Calculated properties

OH–Si(111) with one OH on every atop site, band of the torsion of OH bonded to Si (2 modes per cell) at the reacting site before the step O-H* + SiMe3(NMe2) → O-SiMe3* + HNMe2, 1.2 nm² surface cell by r2SCAN+rVV10 (remark: an idealized termination; less sure, as it couples to atoms that were held) → harmonic frequency ω of the band's lowest-frequency mode 329 cm⁻¹, maximum harmonic wavenumber among the band's modes 336 cm⁻¹